Computed values

crystal; space group; system; method; remark; E_form [eV per atom]
Ge2SeTe; Pmc21, no. 26; 2D sheet, 1-layer; rev-vdW-DF2; -; -0.02
K2SnI6; P21/c, no. 14; -; PBEsol+D3(BJ); doubtful: it includes the strain energy of another functional's geometry; -1.25
Au4SiGeO6; P1, no. 1; -; TM; doubtful: it includes the strain energy of another functional's geometry; -0.87
HfSe5; Cmcm, no. 63; -; HSE06+D3(BJ); -; -0.75
Cs2KInBr4; I4/mmm, no. 139; -; PBEsol; -; -1.55
Cd2HgS2Se; Cmc21, no. 36; -; PBEsol; -; -0.48
TaNb4; I4/m; -; PET-MAD-S 1.6 (machine-learned potential); -; 0.00
InGaB2As3Sb; P1; -; OFR2; doubtful: it includes the strain energy of another functional's geometry; 0.07
Mg3PdAl3SnGe; P-6, no. 174; -; WC; -; -0.35
YPt2GaSi; P4/nmm, no. 129; -; BEEF-vdW; doubtful: it includes the strain energy of another functional's geometry; -0.99
ScZr2Fe; Pnma, no. 62; -; r²SCAN; -; 0.05
Fe2Ni12AlGa; I4/mmm, no. 139; -; PBEsol; -; -0.23
Ca2ScAg3; P4/mmm; -; rSCAN; doubtful: it includes the strain energy of another functional's geometry; -0.27
NbPb2; Fddd, no. 70; -; PET-MAD-S 1.6 (machine-learned potential); -; 0.10
SrCaScCuO6; F-43m; -; r²SCAN; -; -2.28
Cs2BaCd2S4; C2/m; -; MS-B86bl; doubtful: it includes the strain energy of another functional's geometry; -1.17
ScZrRuCo; P4mm, no. 99; -; r²SCAN; doubtful: it includes the strain energy of another functional's geometry; -0.53
Ru2Co2CuAl5; P4/mmm, no. 123; -; MACE-MPA-0 (machine-learned potential); -; -0.57
Hf5TiRh4; P4/mmm, no. 123; -; PET-OMat-S (machine-learned potential); -; -0.69
Pb4SnS5; C2/m, no. 12; -; LDA; doubtful: it includes the strain energy of another functional's geometry; -0.58
IrRh5Co8; C2, no. 5; -; HSE06; doubtful: it includes the strain energy of another functional's geometry; -0.11
PbSnS2; Pmmn, no. 59; -; PET-OMAD-S (machine-learned potential); -; -0.51
double perovskite Ba2YOsO6; -; -; MACE-MPA-0 (machine-learned potential); not the ground state; -2.61
ZnCdHg6S4Te2Se2; Cm, no. 8; -; r²SCAN; -; -0.31
Ag2TcI6; R-3, no. 148; -; HSE06; doubtful: it includes the strain energy of another functional's geometry; -0.21
Sr2Pd2Zn3; C2/m, no. 12; -; LDA; doubtful: it includes the strain energy of another functional's geometry; -0.47
ScCoP; Pnma; -; r2SCAN+rVV10; -; -1.17
K4AgCl5; I4, no. 79; -; r2SCAN+D4; doubtful: it includes the strain energy of another functional's geometry; -1.91
TaPtAl; F-43m, no. 216; -; r²SCAN; -; -0.78
Lu3In5; Cmmm, no. 65; -; optB88-vdW; doubtful: it includes the strain energy of another functional's geometry; -0.34
YNiCuSi2; I-4m2, no. 119; -; PET-OMat-S (machine-learned potential); -; -0.73
PbSn2Te3; Immm, no. 71; -; r²SCAN; -; -0.34